First-principles data

A Ru_Si center in sinoite (disilicon dinitride oxide) was studied in r²SCAN with HSE06 band edges (remark: less sure for a partly filled d or f shell; an unsure finite-size correction; a charge may not be stable; the host's gap may be too narrow), where its transition level above valence band (-2/-3) equals 5.15 eV and its transition level below conduction band (-2/-3) equals 1.47 eV. C on La's site in hexagonal La2O3 [P-3m1] (in its lowest form at each charge) was studied in DFT-r2SCAN (remark: the same atoms are lower as another defect; not checked against measurements), where its transition level above valence band (+1/-3) equals 3.24 eV, its pressure coefficient of the transition level's height above the valence band (+1/-3) equals 28 meV/GPa and its pressure coefficient of the transition level's depth below the conduction band (+1/-3) equals -26 meV/GPa.